DFT results

PBEsol+U gives a neutral manganese-on-selenium antisite defect in kieserite-type H2MnSeO5 (36-site supercell) (remark: not the ground state) a net spin magnetic moment per cell of 21 Bohr magnetons and a highest spin moment of any atom of 3.583 Bohr magnetons.

HSE06 predicts that Co3Ni5 (P2/m) (remark: doubtful: the cells may be in different spin or electronic states, so their differences needn't come from the stated change) has a near-Fermi-level density of states (DOS, window half-width ≈ 0.4 eV) of 0.288 states/eV per atom, a DOS spin polarization near EF of -32.69 % and a highest spin moment of any atom of 2.179 Bohr magnetons.

HSE06 predicts that the (010) surface of Mg2Ta2O7 (P-1) (15.4 Å film) has a surface energy of 0.91 J m⁻².

HSE06 predicts that GeSi2 (Fmmm) has a calculated largest gap near EF of 0.636 eV and a calculated ε(lowest unoccupied) − ε(highest occupied) of 0.636 eV.